Computed values

Formula	Case	Method	Remark	Result
the reaction AlCl2F* → AlCl2* + F* on Al-terminated Al3Ti(110)	-	harmonic transition-state theory on optB88-vdW//rev-vdW-DF2	the same calculation in rev-vdW-DF2 missed its lab check on barriers	lg(k_fwd/s⁻¹) at 200 °C 6.7; lg(k_fwd/s⁻¹) at 300 °C 7.9; lg(k_fwd/s⁻¹) at 400 °C 8.7; log10 of the backward rate constant in site⁻¹ s⁻¹ at 300 °C and unit coverages 11.3; log₁₀ of the surface reaction probability per collision from the gas phase at 300 °C 0.0
the reaction SiHBr2* → SiBr2* + H* on Si/Ti-terminated C54-TiSi2(131) (axes a < b < c)	-	harmonic transition-state theory on rev-vdW-DF2	this method missed its lab check on barriers; a reactant or product has no intact minimum	lg(k_fwd/s⁻¹) at 200 °C 5.5; lg(k_fwd/s⁻¹) at 300 °C 6.8; lg(k_fwd/s⁻¹) at 400 °C 7.7
reaction Ir(acac)(CO)2* → Ir(CH3C(O)CC(CH3)O)(CO)2* + H* on Ir(111)	acac: acetylacetonate	harmonic transition-state theory on optB88-vdW//rev-vdW-DF2	the same calculation in rev-vdW-DF2 missed its lab check on barriers	lg(k_fwd/s⁻¹) at 200 °C 0.9; lg(k_fwd/s⁻¹) at 300 °C 2.8; lg(k_fwd/s⁻¹) at 400 °C 4.2; log10 of the backward rate constant in site⁻¹ s⁻¹ at 300 °C and unit coverages 2.4; log₁₀ of the surface reaction probability per collision from the gas phase at 300 °C 0.0
surface reaction EtCpH(ads) → EtCp(ads) + H(ads) on Ru(10-11)	EtCpH: 1-ethylcyclopentadiene	harmonic transition-state theory on r2SCAN+rVV10//rev-vdW-DF2	the same calculation in rev-vdW-DF2 missed its lab check on barriers	lg(k_fwd/s⁻¹) at 200 °C 10.0; lg(k_fwd/s⁻¹) at 300 °C 10.6; lg(k_fwd/s⁻¹) at 400 °C 11.0; log10 of the backward rate constant in site⁻¹ s⁻¹ at 300 °C and unit coverages 3.5; log₁₀ of the surface reaction probability per collision from the gas phase at 300 °C 0.0
the reaction Zr(CH2)* → Zr* + CH2* on Si-terminated ZrSi2(021) (axes c < a < b)	-	harmonic transition-state theory on optB88-vdW//rev-vdW-DF2	the same calculation in rev-vdW-DF2 missed its lab check on barriers	lg(k_fwd/s⁻¹) at 200 °C 4.6; lg(k_fwd/s⁻¹) at 300 °C 6.1; lg(k_fwd/s⁻¹) at 400 °C 7.1; log10 of the backward rate constant in site⁻¹ s⁻¹ at 300 °C and unit coverages 5.2
the reaction Mo(PhEt)2* → Mo(cyclo[C(CHCH3)CHCHCHCHCH])(PhEt)* + H* on Mo(110) precovered with 4.6 NH per nm²	1.75 nm² cell, PhEt: ethylbenzene	harmonic transition-state theory on RPBE//rev-vdW-DF2	may be too fast, as any rise to the separated fragments isn't counted; the reactant is unbound in this method, so this means little	lg(k_fwd/s⁻¹) at 200 °C 13.0; lg(k_fwd/s⁻¹) at 300 °C 13.0; lg(k_fwd/s⁻¹) at 400 °C 13.0
step in which adsorbed Al(C2H5)3 and adsorbed ScI3 react to give adsorbed Al(C2H5)3I and adsorbed ScI2 on Al/Sc-terminated Al3Sc(111)	-	harmonic transition-state theory on RPBE//rev-vdW-DF2	-	common logarithm of the rate constant of the forward reaction in s⁻¹ per site, at 200 °C and unit coverages 0.6; common logarithm of the rate constant of the forward reaction in s⁻¹ per site, at 300 °C and unit coverages 2.7; common logarithm of the rate constant of the forward reaction in s⁻¹ per site, at 400 °C and unit coverages 4.3; log10 of the backward rate constant in site⁻¹ s⁻¹ at 300 °C and unit coverages 9.0
SiH3N(CH3)2(a) → N(CH3)2(a) + SiH3(a) at the Si-terminated TaSi2(10-12) surface	-	harmonic transition-state theory on r2SCAN+rVV10//rev-vdW-DF2	the same calculation in rev-vdW-DF2 missed its lab check on barriers; the saddle has no imaginary mode on a rigid slab	lg(k_fwd/s⁻¹) at 200 °C 9.7; lg(k_fwd/s⁻¹) at 300 °C 10.3; lg(k_fwd/s⁻¹) at 400 °C 10.8; log10 of the backward rate constant in site⁻¹ s⁻¹ at 300 °C and unit coverages 7.7; log₁₀ of the surface reaction probability per collision from the gas phase at 300 °C 0.0